{"formula": "hexagonal lanthanum oxide", "case": "interstitial O (Oᵢ), spin state with total moment 0 μB for defect charge 0 and 1 μB for defect charge -1, metastable form of the defect at charge 0", "xc": "DD-r2SCAN", "remark": "a lower electronic state was found; one charge is never the lowest (negative U); one vibration describes it poorly; the host also self-traps holes; from an extrapolated curve; such barriers missed their lab check, and real ones can be far lower", "nonradiative hole capture barrier in the Marcus approximation, charge state -1 before capture [eV]": 0.11}
{"formula": "isolated Al adatom on Al(111) with in-surface Ni at a concentration of 1/4 ML", "xc": "r2SCAN+rVV10", "remark": "a lower site may have been missed; the clean slab's structure differs between functionals; the added element's arrangement is assumed", "closest Al separation at the diffusion saddle point (lowest-barrier hop) [Å]": 2.61, "adatom z coordinate at the saddle point of the easiest hop, with the clean surface's topmost atom at z = 0 [Å]": 2.11, "absolute Hirshfeld spin moment of the adatom at the saddle point of the easiest hop [μB]": 0.00}
{"formula": "α-Ga2O3", "sg": "R-3c", "case": "Ir on Ga's site", "expt.": "Ga2O3 (C2/m): defect level below the conduction band 2.25 eV (single crystal, for Ir, deep donor, Ir3+/Ir4+, Ga(II) site, optical threshold, photoinduced IR absorption)", "xc": "DFT-HSE06", "remark": "spin-orbit coupling matters here, and is left out; less sure for a partly filled d or f shell; the host's gap may be too narrow", "triple donor level (3+/2+) above Ev [eV]": 0.80, "triple donor level (3+/2+) below Ec [eV]": 3.84, "double donor level (2+/1+) above Ev [eV]": 1.43, "double donor level (2+/1+) below Ec [eV]": 3.21, "donor level (1+/0) above Ev [eV]": 2.40, "donor level (1+/0) below Ec [eV]": 2.24}
{"formula": "InGaZnO₄ (amorphous, 6.9 surface OH per nm²)", "case": "surface O atom (bonded to Ga and In, and to Sn of the adsorbate; 0.4 Å below the adsorbate-free surface's top heavy atom) beside the adsorbed product of the step O-SnMe(NMe2)2* + H2O → O-SnMe(NMe2)(OH)* + HNMe2 (earlier: SnMe(NMe2)3 binds at O-H and loses NMe2 as HNMe2), at a coverage of 0.86/nm²", "xc": "r2SCAN+rVV10", "remark": "one small patch, and a learned potential made the glass; the surface is metastable, as it has a lower form; the product may have lower forms", "d_O-Ga [Å]": 1.97, "d_O-In [Å]": 2.07, "O–Sn(ads) bond length [Å]": 2.06}
{"formula": "V_O–H complex near the a-Al₂O₃/β-Ga₂O₃(2̄01) interface", "case": "d_int = 5.0 Å (in a-Al₂O₃, from interface #1)", "xc": "DFT-HSE06", "remark": "one site in one model; the passivant doesn't stay bonded at the defect", "net magnetic moment (spin only) in charge state +3 [μB]": 0.00, "shortest bond length of the H atom, to O, charge state +3 [Å]": 0.987, "IAO partial charge on H (charge state +3) [e]": 0.38}
{"formula": "non-crystalline In–Ga–Zn oxide with [In]:[Ga]:[Zn] = 1:2:1", "case": "Ga atom (bonded to 4 O at 1.81 to 1.86 Å), sample 5, generated by quenching, no defect introduced", "xc": "LAK on r2SCAN geometries", "remark": "such values missed their lab check; a learned potential made the glass", "quadrupole interaction constant C_Q of the ⁷¹Ga nucleus [MHz]": -10.4}
{"formula": "beta-Si3N4", "sg": "P63/m", "case": "B on Si's site next to Mg on Si's site, charge 0, spin 1/2, about C1 symmetry, nucleus: Si with 4 N at 1.63 to 2.03 Å, 2.74 Å from the atom with the most spin", "xc": "r2SCAN on HSE06 geometries", "remark": "the isotropic part lacks core polarization", "²⁹Si isotropic hyperfine coupling constant [MHz]": -21.7, "axial spin-dipolar term b of the ²⁹Si A-tensor (A∥ = a_iso + 2b) [MHz]": -4.84}
{"formula": "AlMe2(OiPr) adsorbed on bare In0.5Ga0.5As(110)", "case": "intact molecule, surface coverage 0.51 nm^-2", "xc": "rev-vdW-DF2//r2SCAN+rVV10", "remark": "the same calculation in r2SCAN+rVV10 missed its lab check; the alloy is an ordered stand-in; counts from the monomer, though the vapour can be largely dimers", "E_slab+ads − E_slab − E_ads,free [eV]": -1.47}
{"formula": "(2×2) phase of fcc-site O on Ir(111) at 1/4 ML coverage", "case": "Al atom (bonded to 3 H and N) of intact adsorbed AlH3(NMe3), at a coverage of 0.98/nm²", "xc": "r2SCAN on r2SCAN+rVV10 geometries", "remark": "at best metastable, as a reacted form is lower", "Bader charge on Al in the ground state [e]": 2.20, "atoms-in-molecules (AIM) charge on Al with the core vacancy present and its charge counted [e]": 2.13, "core-hole-induced increase in the adsorbate's Bader electron count (overestimates CT)": 0.31}
{"formula": "reaction SiCl4* → SiCl3* + Cl* on Si-terminated PtSi(011) (axes b < a < c) precovered with 3.8 PF3 per nm²", "case": "lateral cell area: 1.58 nm²", "xc": "harmonic transition-state theory on RPBE//rev-vdW-DF2", "remark": "the layer has a lower arrangement that the search missed; the barrier may be too high, as the path starts above the reactants' lowest state; the surface itself rearranges; the layer rearranges into a higher form than its reference, and a lower one may exist; may be too fast, as any rise to the separated fragments isn't counted; the reactant is unbound in this method, so this means little", "log10 k_fwd (s⁻¹) at 200 °C": -10.3, "log10 k_fwd (s⁻¹) at 300 °C": -6.4, "log10 k_fwd (s⁻¹) at 400 °C": -3.6}
{"formula": "layered hexagonal GaN co-doped with 4.17 cat% Sr and 4.17 cat% Si, held flat", "case": "fully relaxed Ga₄₄Sr₂Si₂N₄₈ supercell, one special quasi-random structure", "xc": "DFT-PBEsol", "remark": "not checked against measurements", "ΔE vs. wurtzite (B4) [meV per formula unit]": 458.6}
{"formula": "anatase (titanium dioxide)", "case": "Br hopping between interstitial positions, path: the lowest for long-range travel within one plane, charge -1", "xc": "DFT-HSE06", "remark": "not checked against measurements", "barrier height for migration [eV]": 0.87, "pressure derivative of the migration barrier, dE_m/dP [Å^3]": -5.4, "rate of change of the diffusion barrier with equibiaxial tensile strain in the (001) plane [meV/%]": -101, "lowest (signed) strain coefficient of the migration energy among orientations, under uniaxial tension along [100] [meV/%]": -112, "upper limit over orientations of the slope of hopping barrier versus tensile strain, uniaxial loading along [100] [meV/%]": 32}
{"formula": "carbon", "sg": "Fd3̄m, #227", "case": "vacancy–vacancy defect pair (V_{C}–V_{C}), charge -1, spin 1/2, about Cs symmetry, nucleus: C with 3 C at 1.50 Å, 2.64 Å from the atom with the most spin", "xc": "PBEsol on HSE06 geometries", "remark": "may be spin-contaminated", "carbon-13 contact hyperfine coupling [MHz]": 164, "dipolar ¹³C hyperfine coupling constant T (A∥ = a_iso + 2T) [MHz]": 29.8, "net unpaired spin inside the atomic Voronoi polyhedron [electrons]": 0.293}
{"formula": "amorphous InZnO_x (In/Zn = 1/1)", "case": "Zn atom (bonded to 4 O; 3.33 Å from the defect) at an O vacancy (charge 0; the missing O was bonded to 1 In and 3 Zn; nearest metals In at 1.5 Å, Zn at 1.9 Å, Zn at 2.2 Å, Zn at 2.9 Å and Zn at 3.3 Å)", "xc": "DFT-r2SCAN", "remark": "such values missed their lab check; a learned potential made the glass", "C_Q(⁶⁷Zn) [MHz]": 17.5, "electric field gradient asymmetry parameter": 0.70}
{"formula": "tantalum hemicarbide", "sg": "P3̄m1, #164", "case": "Pd diffusion via vacancies, replacing tantalum, with a tantalum-site vacancy as its partner", "xc": "RPBE on r2SCAN geometries", "remark": "not checked against measurements", "Eb(solute–vacancy), with Eb > 0 for attraction [eV]": 0.81}
{"formula": "reaction Rh(acac)(cod)* → Rh(cod)* + acac* on Rh(111) precovered with 5.1 O per nm²", "case": "1.57 nm² cell, acac: acetylacetonate, cod: 1,5-cyclooctadiene", "xc": "r2SCAN+rVV10//rev-vdW-DF2", "remark": "the same calculation in rev-vdW-DF2 missed its lab check on clean surfaces' barriers; DFT didn't follow the whole path; the slab's lower magnetic state isn't used; the clean surface's value is doubtful", "change in apparent activation energy relative to the clean surface, both measured from the gas phase [eV]": 0.60}
{"formula": "lone C ad-atom directly on ZrN(100), with no layer in between", "xc": "RPBE", "remark": "not checked against measurements; the program warned about an electronic state", "ΔE_ads from the free atom (negative = exothermic) [eV]": -5.781}
{"formula": "4H-SiC(0001):OH (1 OH per top Si)", "case": "band of the Si-O stretch of OH bonded to Si (the lower in wavenumber of 2 such; 10 modes per cell) at the reacting site before the step O-H* + HfCl4 → O-HfCl3* + HCl, A_cell = 1.0 nm²", "xc": "rev-vdW-DF2", "remark": "an idealized termination", "average interatomic distance in the bonds that stretch [Å]": 1.670}
{"formula": "bare SnO₂(110) in the rutile structure", "case": "ordered monolayer of the carboxylic acid C7H6O2 (R-COOH → RCOO* + H*, R = phenyl, H* on a surface anion), packing density 2.33 molecules/nm², 1 per supercell", "xc": "r2SCAN+rVV10 on rev-vdW-DF2 geometries", "remark": "not checked against measurements; sensitive to the slab's thickness", "energy of reaction per attached molecule starting from the unfunctionalised substrate and the gas (negative if downhill) [eV]": -3.11}
{"formula": "ordered Hf₀.₅Zr₀.₅O₂", "sg": "Pc, #7", "case": "La–Ti defect pair (La_{Zr}–Ti_{Hf}), polar orthorhombic phase, Hf and Zr in alternate (001) planes, charge 0, spin 1/2, about C1 symmetry, nucleus: Ti with 7 O at 1.82 to 2.59 Å, part of the defect, 2.59 Å from the atom with the most spin", "xc": "DD-PBE0 on HSE06 geometries", "remark": "not checked against measurements; a lower, rearranged state exists", "⁴⁷Ti QCC [MHz]": -23.9}
{"formula": "AlH(CH₃)Cl adsorbate on Al/Cu-terminated η2-CuAl(001) slab (axes b < c < a)", "xc": "r2SCAN+rVV10//rev-vdW-DF2", "remark": "the same calculation in rev-vdW-DF2 missed its lab check on binding energies", "harmonic Gibbs free energy of adsorption at 10 Pa and 200 °C [eV]": -0.91, "harmonic Gibbs free energy of adsorption at 10 Pa and 300 °C [eV]": -0.64, "harmonic Gibbs free energy of adsorption at 10 Pa and 400 °C [eV]": -0.37}
{"formula": "interstitial H near the interface of Al2O3 on Ge(001)", "case": "0.2 Å into the Ge from interface 1, the upper (001) face of Ge against Al2O3, bonded to 1 O at charge +1, bonded to 1 Ge at charge -1", "xc": "HISS", "remark": "one site in one model; a metastable level in HSE06; not converged with the cell's size; the same calculation in HSE06 missed its lab check", "(0/-1) charge transition level above the Ge VBM [eV]": 0.21}
{"formula": "two-layer WSSe stack with atomic planes S, W, Se, Se, W, S from bottom to top, in AbA AbA stacking", "case": "in-plane lattice strained +2% along both axes, site letters run upward, cations lowercase and anions uppercase", "xc": "DFT (LDA)", "remark": "not checked against measurements", "relative energy with respect to AbA BcB stacking [meV per unit cell]": 66.57, "interlayer distance between facing atomic planes [Å]": 3.823}
{"formula": "bare (11̄02) surface of α-Al₂O₃", "case": "etch step (*Cl)2(*O)2AlCl → the surface without it + AlCl3(g) (AlCl3 leaving; once the site has reacted with 3 HCl), 1.22 nm² slab model", "xc": "RPBE//r2SCAN+rVV10", "remark": "not checked against measurements; other bonds change too", "rxn energy (to sep. products) [eV]": 1.29}